Calculated properties

Q: What does DFT-r2SCAN give for an O atom (bonded to 2 In, 1 Ga and 1 Zn; 3.29 Å from the defect) at interstitial H (charge -1; as H on metal; nearest metals In at 1.8 Å, In at 1.9 Å, Ga at 3.1 Å, Ga at 3.2 Å and Zn at 3.4 Å) in a-InGaZnO$_4$ (remark: such values missed their lab check; a learned potential made the glass; usually not the lowest form at this charge; includes a lasting rearrangement of the glass)?
A: The quadrupole coupling C_Q of ¹⁷O is 1.99 MHz and the field-gradient asymmetry η is 0.70.

Task: estimate the rev-vdW-DF2//r²SCAN+rVV10 result for the reaction O-WF5* + Si2H6 → O-WHF4* + SiH2(SiH3)F (ligand swap with a co-reactant; following O-H* + WF6 → O-WF5* + HF; the grafted W is bonded to one O of the surface) on low-cristobalite SiO$_2$(101) with 4.9 single silanol groups per square nanometre (lateral cell area of 1.63 nm²) (remark: not checked against measurements).
Answer: activation barrier (from the adsorbed state) 1.03 eV, transition-state energy (relative to the separated reactants) 0.71 eV, reverse barrier (from the adsorbed products) 0.52 eV and overall barrier (largest rise from any state to a later one, desorption included) 1.03 eV